Simulation summary

keatite (silica), substitutional iridium on the silicon site (site 1 of 2), 1 in 12 / TM (remark: doubtful: it includes the strain energy of another functional's geometry) / substitution energy 9.9 eV
cubic strontium titanate [Pm-3m, No. 221], substitutional manganese on the titanium site, 1 in 8 / DFT (PBEsol) / substitution energy 4.3 eV
AlTi2C MAX phase, substitutional silver on the aluminum site, 1 in 8 / DFT (r2SCAN) / substitution energy 1.4 eV
intermetallic Ni5Al3 [Cmmm, No. 65], substitutional platinum on the nickel site (next to 6 Al and 7 Ni), 1 in 20 / DFT (PBEsol) / substitution energy -0.6 eV
intermetallic NbV2 [P63/mmc, No. 194], substitutional hafnium on the vanadium site (6-fold site), 1 in 24 / DFT (r2SCAN) / substitution energy 1.2 eV
Pd2SeS3 [P21, No. 4], substitutional arsenic on the selenium site, 1 in 4 / MACE-MPA-0 (machine-learned potential) (remark: doubtful: it includes the strain energy of another functional's geometry) / substitution energy 0.3 eV
orthorhombic perovskite scandium aluminate, substitutional molybdenum on the aluminum site, 1 in 8 / r²SCAN+rVV10 / substitution energy 5.0 eV
intermetallic SrAuAg [Pnma, No. 62], substitutional lanthanum on the strontium site, 1 in 8 / MACE-MPA-0 (machine-learned potential) / substitution energy -0.1 eV
Zr5Si3 [P-31m], Al substituting for Si, 1 in 18 / DFT (PBEsol) / substitution energy 1.5 eV
WMo3Se4Te4 [Pmm2], In substituting for Mo (site 3 of 3), 1 in 6 / DFT-LDA (remark: doubtful: it includes the strain energy of another functional's geometry) / substitution energy 3.5 eV
hexagonal beta-CuCNS, substitutional indium on the copper site, 1 in 18 / DFT-LDA (remark: doubtful: it includes the strain energy of another functional's geometry) / substitution energy 1.1 eV
intermetallic WAl5 [P6322, No. 182], substitutional sodium on the tungsten site, 1 in 8 / PET-OMat-S (machine-learned potential) / substitution energy 3.1 eV
WC-type NbN [P-6m2], Cr substituting for Nb, 1 in 18 / DFT (r2SCAN) / substitution energy 2.3 eV
intermetallic Y5Co2Pt [Fmmm, No. 69], substitutional zinc on the cobalt site, 1 in 8 / DFT (PBEsol) / substitution energy 0.2 eV
Bi3Sb3S2Te7 [P1, No. 1], substitutional selenium on the tellurium site (site 1 of 7), 1 in 14 / rVV10 / substitution energy -0.3 eV
Mg2VI6 [P-1], S substituting for I (next to 3 Mg), 1 in 24 / HSE06+D3(BJ) / substitution energy 1.6 eV
intermetallic SrAg4Zn [P-6m2, No. 187], substitutional palladium on the silver site (8-fold site), 1 in 24 / DFT (PBEsol) / substitution energy -0.6 eV
C15 Cr2Ta, substitutional ruthenium on the chromium site, 1 in 16 / optB86b-vdW (remark: doubtful: it includes the strain energy of another functional's geometry) / substitution energy 0.0 eV
SnWS2Te2 [Cm, No. 8], substitutional antimony on the tellurium site (9-fold site), 1 in 12 / hybrid DFT (HSE06) (remark: doubtful: it includes the strain energy of another functional's geometry) / substitution energy -0.2 eV
In2CaAs2O7 [R32, No. 155], substitutional bismuth on the arsenic site, 1 in 6 / DFT (r2SCAN) / substitution energy 0.2 eV
hafnium zirconium silver nitride Hf2ZrAgN [P2/m, No. 10], substitutional arsenic on the nitrogen site, 1 in 6 / SevenNet-0 (machine-learned potential) / substitution energy 5.3 eV
nickel indium phosphide Ni8In2P [P4/mmm, No. 123], substitutional sulfur on the phosphorus site, 1 in 4 / hybrid DFT (HSE06) / substitution energy 0.8 eV
Sn3SeTe2 [P-3m1, No. 164], substitutional phosphorus on the selenium site, 1 in 4 / WC (remark: doubtful: it includes the strain energy of another functional's geometry) / substitution energy 1.0 eV
La2Pd4ZnAl3 [C222], Y substituting for La, 1 in 8 / hybrid DFT (HSE06) (remark: doubtful: it relaxed to a cell whose proportions differ from the given one's by over 8%) / substitution energy 0.1 eV
Zr5C3N2 [C2/m, No. 12], substitutional niobium on the zirconium site (site 3 of 3), 1 in 15 / mBEEF (remark: doubtful: it includes the strain energy of another functional's geometry) / substitution energy 1.4 eV
calcium niobium oxide CaNb3O6 [Immm, No. 71], substitutional selenium on the oxygen site (site 3 of 3), 1 in 24 / DFT-LDA (remark: doubtful: it includes the strain energy of another functional's geometry) / substitution energy 5.4 eV
intermetallic MgSc4Ag2Zn [R-3m, No. 166], substitutional lead on the magnesium site, 1 in 4 / BLYP (remark: doubtful: it includes the strain energy of another functional's geometry) / substitution energy -0.6 eV
niobium tungsten carbide Nb5WC3 [P3m1, No. 156], substitutional zirconium on the tungsten site, 1 in 4 / vdW-DF (remark: doubtful: it includes the strain energy of another functional's geometry) / substitution energy -0.9 eV
palladium nickel selenide Pd3NiSe8 [C2/m, No. 12], substitutional chlorine on the selenium site (site 2 of 3), 1 in 24 / r²SCAN+D3(BJ) / substitution energy -0.3 eV
SbTeBr [P3m1], As substituting for Te, 1 in 9 / vdW-DF3-opt2 (remark: doubtful: it includes the strain energy of another functional's geometry) / substitution energy 0.9 eV
B2 FeCo, substitutional indium on the iron site, 1 in 16 / DFT (r2SCAN) / substitution energy 1.1 eV
Al4Hf2ZrC6 [R3m], Pb substituting for Al (site 3 of 4), 1 in 16 / DFT (r2SCAN) / substitution energy 3.8 eV